Crystal	Case	Method	Remark	Lower limit of the decadic logarithm of the H-terminated Si(110)/HfO₂ uptake rate ratio at 250 °C	Lower limit of the decadic logarithm of the H-terminated Si(110)/HfO₂ uptake rate ratio at 400 °C	Lower limit of the decadic logarithm of the H-terminated Si(110)/HfO₂ uptake rate ratio at 550 °C	Maximum estimated log10 of the H-terminated Si(110) to HfO₂ uptake-rate ratio at 250 °C	Maximum estimated log10 of the H-terminated Si(110) to HfO₂ uptake-rate ratio at 400 °C	Maximum estimated log10 of the H-terminated Si(110) to HfO₂ uptake-rate ratio at 550 °C
Si(110)–H (1 H per top Si) versus amorphous HfO₂ with 6.7 OH per square nanometre	initial uptake of MoO2Cl2 with no inhibitor, precursor pressure of 10 Pa	transition-state theory on HSE06-D3(BJ)//r2SCAN+rVV10 (no better than guessing on published processes)	r2SCAN+rVV10 missed its lab check on sticking probabilities; first steps on ideal surfaces, not a film's selectivity; one patch of a glass that a learned potential made; the limits are for a further step that takes 1 s or no time; this approach missed its lab check on selectivity	-11.2	-12.5	-10.8	-8.3	-7.4	-6.8